Computed values

Hf3Rh2CuAl3 (space group P-62m) by r²SCAN -> modulus of rigidity (G) 76.6 GPa, E 198 GPa, Poisson ratio 0.29, density 9.87 g cm⁻³, bulk modulus of elasticity 159 GPa, AU 0.77
orthorhombic Ta5Zr (space group Cmmm, no. 65) by r²SCAN -> mean atomic volume 18.7 Å3/atom
tetragonal Mg4PtZn3 (space group P4/mmm, no. 123) by r²SCAN -> mean atomic volume 16.9 Å3/atom
orthorhombic Ca2MgSe3 (space group Immm, no. 71) by r²SCAN + spin-orbit coupling -> r²SCAN bandgap including SOC 2.64 eV
tetragonal Cu5In2Ti (space group P4/mmm, no. 123) by r²SCAN -> shortest Cu–Cu distance 2.64 Å, Cu–In nearest-neighbor distance 2.64 Å, Ti–Cu nearest-neighbor distance 2.68 Å
orthorhombic AcCl4La3O4 (space group Pmm2, no. 25) by r²SCAN -> mean atomic volume 20.1 Å3/atom
tetragonal Al4Ni2ZnZr (space group I4/mmm, no. 139) by r²SCAN -> average QTAIM charge of Zr 1.07 e, average QTAIM charge of Ni -2.32 e, average QTAIM charge of Zn -0.71 e, average QTAIM charge of Al 1.07 e
ZrP2Se6 (space group P42/m) by r²SCAN+rVV10 -> electron effective mass 0.86 m_0
monoclinic AsS2Sc4Se (space group P2/m, no. 10) by r²SCAN -> lightness in the CIE L*a*b* color space 54, CIE a* 7, b* coordinate in CIELAB colour space -2, CIELAB chroma C* 7
Ba3P4O13 (space group P1) by r²SCAN -> number of electrons in occupied 5p states per Ba atom 5.9, barium 5p band centre (filled states only, valence band top at zero) -9.93 eV, number of electrons in occupied 3p states per P atom 1.1, phosphorus 3p band centre (filled states only, valence band top at zero) -5.24 eV, number of electrons in occupied 2p states per O atom 5.1, oxygen 2p band centre (filled states only, valence band top at zero) -2.58 eV
BaLa3Ru (space group Amm2) by r²SCAN -> net magnetic moment μ 0.10 Bohr magnetons per atom
orthorhombic Ag4Al3Ca2 (space group Cmce, no. 64) by r²SCAN -> real part of the relative permittivity at 633 nm -16, imaginary part of the dielectric function at 633 nm 14
tetragonal AuNb2Sn (space group P4/mmm, no. 123) by r²SCAN -> volume-normalized absorption cross section of a small nanosphere in water (400–700 nm) 15 μm²/μm³, volume-normalized absorption cross section of a small nanosphere in water (700–1350 nm) 5.5 μm²/μm³
orthorhombic PdRb2Te2 (space group Immm, no. 71) by r²SCAN+rVV10 -> electron effective mass 0.51 m_0
CsBiHg2Br8 (space group P-1) by r²SCAN+rVV10 -> mean atomic volume 35.5 Å3/atom
monoclinic Hg2O4Pb (space group C2/m, no. 12) by r²SCAN -> hole effective mass at 20° from [10−1] 1.1 m_0, effective mass of holes in the b direction 2.0 m_0, hole effective mass at 26° from [101] 4.0 m_0
trigonal AuSn6Ti10 (space group P-31m, no. 162) by r²SCAN -> mean atomic volume 19.0 Å3/atom
orthorhombic AuRh3Zn4 (space group Pmmm, no. 47) by r²SCAN -> Rh–Zn nearest-neighbor distance 2.54 Å, Au–Zn nearest-neighbor distance 2.62 Å
monoclinic FNpO4P (space group P2_1/c, no. 14) by r²SCAN -> E_f -3.16 eV per atom
tetragonal MgNi4Sn3Y2 (space group P-4m2, no. 115) by r²SCAN -> Bader volume averaged over Y sites 16.7 Å³, Bader volume averaged over Mg sites 6.5 Å³, Bader volume averaged over Ni sites 19.0 Å³, Bader volume averaged over Sn sites 24.2 Å³
Ba2CuAu3Ge4 (space group P-4m2) by r²SCAN -> E_f -0.47 eV per atom
tetragonal As8Ni3Zr4 (space group P-4m2, no. 115) by r²SCAN -> average QTAIM charge of Zr 1.69 e, average QTAIM charge of Ni -0.16 e, average QTAIM charge of As -0.78 e
rhombohedral CoF6Re (space group R-3, no. 148) by r²SCAN+U -> electron DOS mass mde 10 m_0, effective density of states in the conduction band at 300 K 8.3e+20 cm^-3, spacing of the two lowest conduction bands in the spin channel of the CBM 0.01 eV, spin splitting between the conduction band edges 0.28 eV, mh* 14 m_0, valence-band density-of-states effective mass 18 m_0
monoclinic C13H13BrO3 (space group Cc, no. 9) by r²SCAN+rVV10 -> electron effective mass 4.30 m_0